Calculations on a neutral As vacancy defect in Y$_{8}$SbAs$_{3}$Te$_{4}$ (R$\bar{3}$m) (32-atom simulation cell) with r2SCAN+SOC yield a density of states within about 0.4 eV of the Fermi energy of 0.419 states/eV per atom. With HISS, we obtain for GaVHf(100) (P4/nmm) (5.5 Å thick) a work function of 3.87 eV. With LDA, we obtain for substitutional Pd on the Cu site (next to 8 Cu and 4 Pt) in Cu$_{5}$AuPt$_{2}$ (I4/mmm) (site fraction 1/20) (remark: doubtful: it includes the strain energy of another functional's geometry) a substitution energy E$_{sub}$ of -0.10 eV. With MACE-MPA-0 (machine-learned potential), we obtain for Ga$_{3}$NiLa (I$\bar{4}$m2) a ΔH$_{f}$ of -0.57 eV/atom. Calculations on Pd$_{2}$Sc$_{2}$Ge (C2/c) with PET-OMat-S (machine-learned potential) yield an incompressibility of 110 GPa. With PBEsol, we obtain for a neutral Ti vacancy defect (site 1 of 2) in Ti$_{3}$Al$_{4}$C$_{6}$ (R$\bar{3}$m) (52-atom supercell, referenced to the pure elements) a formation energy of 8.97 eV. With r2SCAN, we obtain for ordered Mg$_{0.5}$Hg$_{0.5}$S(100) (Pna2$_{1}$) (3.5 Å thick) a conduction band minimum below the vacuum level of 3.56 eV. With PBEsol, we obtain for a neutral Ga-on-Ba antisite defect in GaBa (P6$_{3}$/mmc) (24-atom simulation cell) (remark: doubtful) a density of states within about 0.4 eV of the Fermi energy of 0.819 states/eV per atom. Calculations on wurtzite cadmium telluride (P6$_{3}$mc) with PBEsol yield a G$_{VRH}$ of 13.87 GPa, a Hill Young's modulus E$_{H}$ of 37.47 GPa, a C$_{11}$ of 61.32 GPa, a C$_{12}$ of 35.05 GPa, a C$_{13}$ of 28.39 GPa and a C$_{33}$ of 71.51 GPa. Measurements on CdTe (F-43m) find a shear modulus of 14.2 GPa. Measurements on CdTe (cubic, F-43m) find a Young's modulus of 36.52 GPa. With HSE06, we obtain for a neutral Y vacancy defect in Pt$_{6}$YB$_{2}$ (P6/mmm) (54-atom simulation cell) a density of states within about 0.4 eV of the Fermi energy of 0.247 states/eV per atom. Calculations on Pt$_{2}$Co(110) (I4$_{1}$/amd) (5.4 Å thick) with PBEsol yield an average nearest-neighbor distance of 2.502 Å, a slab thickness between the outermost nuclei of 3.747 Å and a separation of the closest pair of atoms of 2.469 Å. With r2SCAN, we obtain for a neutral Al-on-As antisite defect (next to 2 Al and 2 In) in ordered In$_{0.2}$Al$_{0.8}$P$_{0.4}$As$_{0.6}$ (I$\bar{4}$m2) (30-atom supercell, referenced to the pure elements) a formation energy of 3.39 eV.